Simulation summary

When Sc4IrPd2Sn (R-3m) is calculated with r2SCAN, the interband imaginary permittivity ε″ at 3 eV is 10 and the interband imaginary permittivity ε″ at 5 eV is 13.
When Cs3KNa2As2 (P3m1) is calculated with r2SCAN+rVV10, the Cs 5p orbital occupancy per atom is 5.9, the occupied Cs 5p band centre relative to the VBM is -9.57 eV, the K 3p orbital occupancy per atom is 6.0, the occupied K 3p band centre relative to the VBM is -15.05 eV, the As 4s orbital occupancy per atom is 1.8 and the occupied As 4s band centre relative to the VBM is -8.44 eV.
We ran r2SCAN on La3Cu2Zn7 (R-3m) and found that its width of the hyperbolic frequency range is 0.00 eV and its average imaginary part of the interband relative permittivity (800–2500 nm) is 59.
We ran r2SCAN+U on LaMn3Ti4O12 (Im-3) and found that its La 5d orbital occupancy per atom is 1.1, its occupied La 5d band center relative to the Fermi level is -5.97 eV, its La 4f orbital occupancy per atom is 0.2, its occupied La 4f band center relative to the Fermi level is -4.71 eV, its Mn 3d orbital occupancy per atom is 5.1 and its occupied Mn 3d band center relative to the Fermi level is -4.90 eV.
When Y2Au4GaAl3 (P-4m2) is calculated with r2SCAN, the Y 4d orbital occupancy per atom is 2.1, the occupied Y 4d band center relative to the Fermi level is -2.30 eV, the Au 5d orbital occupancy per atom is 9.5, the occupied Au 5d band center relative to the Fermi level is -5.60 eV, the Ga 4s orbital occupancy per atom is 1.2 and the occupied Ga 4s band center relative to the Fermi level is -6.99 eV.
When Zr3RhIrAuZn3 (P-6) is calculated with r2SCAN, the absorption cross section per particle volume (C_abs/V) for a small sphere immersed in water, 400 to 700 nm is 14 μm²/μm³ and the absorption cross section per particle volume (C_abs/V) for a small sphere immersed in water, 700 to 1350 nm is 5.9 μm²/μm³.
When Sc4NiIr2 (R-3m) is calculated with r2SCAN, the calculated band gap is 0.00 eV.
We ran r2SCAN on Zr4Ti2Zn3C3 (C2/c) and found that its Zr 4d contribution to N(E_F) in states per eV per Zr atom is 0.64, its Ti 3d contribution to N(E_F) in states per eV per Ti atom is 1.04, its Zn 3d contribution to N(E_F) in states per eV per Zn atom is 0.014 and its C 2p contribution to N(E_F) in states per eV per C atom is 0.11.
We ran r2SCAN+U on KVP2O7 (P21/c) and found that its K 3p orbital occupancy per atom is 6.0, its occupied K 3p band centre relative to the VBM is -12.71 eV, its V 3d orbital occupancy per atom is 3.0, its occupied V 3d band centre relative to the VBM is -2.25 eV, its P 3p orbital occupancy per atom is 1.1 and its occupied P 3p band centre relative to the VBM is -6.85 eV.
We ran r2SCAN on ordered RuAs0.5P1.5 (Pm) and found that its electron band mass is 0.71 m₀.
We ran r2SCAN on Pd3Ga (P4/mbm) and found that its d_NN(Pd–Ga) is 2.51 Å.
When ordered Zr3In0.5Ga1.5 (Cmcm) is calculated with r2SCAN, the E_form is -0.53 eV per atom.
When Ag5GaTe6 (C2/m) is calculated with r2SCAN+rVV10, the E_form is -0.07 eV per atom.
We ran r2SCAN+rVV10 on Cs2Pb3S4 (C2/c) and found that its Cs 5p orbital occupancy per atom is 6.0, its occupied Cs 5p band centre relative to the VBM is -8.49 eV, its Pb 6s orbital occupancy per atom is 1.9, its occupied Pb 6s band centre relative to the VBM is -7.07 eV, its Pb 6p orbital occupancy per atom is 1.7 and its S 3p orbital occupancy per atom is 4.8.
We ran r2SCAN+rVV10 on Cs3SbSe4 (Pnma) and found that its ⟨q_Bader⟩(Cs) is 0.80 e, its ⟨q_Bader⟩(Sb) is 1.19 e and its ⟨q_Bader⟩(Se) is -0.90 e.
We ran r2SCAN on CrPS (P2_13) and found that its EFG V_zz (S) is 11.8 ×10²¹ V/m², its quadrupole asymmetry parameter for sulfur is 0.00, its modulus of the sulfur nuclear quadrupole coupling e²Qq/h is 19.8 MHz and its highest zero-field quadrupole resonance frequency of the S nuclei is 9.88 MHz.